Formula, Symmetry, Method, Result
CdSrBaSbP, Cmc21, r2SCAN+rVV10, Ba 5p electron count per atom (filled states) 6.0; occupied Ba 5p band center relative to the valence band maximum -13.46 eV; Cd 4d electron count per atom (filled states) 10; occupied Cd 4d band center relative to the valence band maximum -8.90 eV; Sb 5s electron count per atom (filled states) 1.8; occupied Sb 5s band center relative to the valence band maximum -8.57 eV
AgPt6Nb, P4/mmm, r²SCAN, bulk elastic modulus 240 GPa